| Compound | Space group | Method | Remark | Result |
|---|---|---|---|---|
| CsVOBr3Cl | P1, triclinic | mBEEF | doubtful | hole effective mass (harmonic mean over directions) 2.732 m0 |
| AgCu2VSe4 | P-42m, tetragonal | r2SCAN+SOC | - | hole effective mass (harmonic mean over directions) 0.628 m0 |
| CaMg3C6 | Pm, monoclinic | r²SCAN | - | hole effective mass (harmonic mean over directions) 1.425 m0; frequency of the highest optical mode at Γ in the computed cell 1767 1/cm; mixing enthalpy with respect to Pnnm Mg2C3 and Pnnm Ca2C3 23.9 meV per atom |
| ordered Al0.5In0.5GaO3 | Cm, monoclinic | r2SCAN+D3(BJ) | doubtful | hole effective mass (harmonic mean over directions) 1.547 m0 |